DFT results

Compound & Symmetry & System & Method & Remark & Result & experimental value \\
\hline
TlRbS & R3m & - & DFT (PBEsol) & without LO-TO splitting & highest zone-center phonon frequency 206 cm-1 & - \\
Ti2AlC & R3m & - & SevenNet-0 (machine-learned potential) & - & formation energy -0.78 eV/atom & - \\
Pd3Co & I4/mmm & - & PET-OMat-S (machine-learned potential) & without LO-TO splitting & highest zone-center phonon frequency 211 cm-1 & - \\
GaInSc2N4 & P3m1 & +1.6% uniaxial strain along [0001], other dimensions held & DFT (PBEsol) & - & energy relative to the unstrained cell 1.579 meV/atom; uniaxial stress, positive in tension 2.729 GPa & - \\
ZrOSe & P4/nmm & on the lattice of ZrOS & DFT-LDA & doubtful: the gap is so narrow that the bands may be crossed or inverted & calculated smallest direct gap 0.022 eV & - \\
Al3PAsSb & C222 & - & GW (G0W0@r²SCAN) & - & calculated band gap 1.62 eV & - \\
Co5Nb & P-62m & - & PET-OMat-S (machine-learned potential) & - & bulk modulus 177 GPa & - \\
trinickel silicide & Fm-3m & - & PBEsol+DMFT & - & largest lasting moment of a d shell in the paramagnet 0.110 μB; largest instantaneous moment of a d shell 0.996 μB; mass enhancement of the quasiparticles 1.410 & - \\
Be4Zn4S5Se3 & R3m & - & DFT (PBEsol) & - & elastic Debye temperature 407.5 K & - \\
Cd2BeSeTe2 & P3m1 & - & DFT-LDA & - & volume 27.5 Å³/atom & - \\
CdZn3SSe2Te & Pm & - & DFT (PBEsol) & - & bulk modulus 58 GPa & - \\
AuCs4Br3 & Cmmm & - & DFT (PBEsol) & - & mean electron effective mass 0.61 m_e & - \\
chalcopyrite copper gallium diselenide & - & at 0.5 GPa & DFT (r2SCAN) & - & calculated band gap 0.59 eV & CuGaSe2 (chalcopyrite, I-42d) at ambient pressure: band gap = 1.67 eV \\
Be2C3 & Pnnm & +1.2% uniaxial strain along [010] & DSH & - & calculated band gap 2.03 eV & - \\
NaHgSbS4 & I-4 & - & evGW0@r²SCAN & - & calculated smallest direct gap 3.327 eV & - \\
Al4Ga2N3As3 & Pmm2 & - & revTPSS & doubtful: it includes the strain energy of another functional's geometry & formation energy -0.52 eV/atom & - \\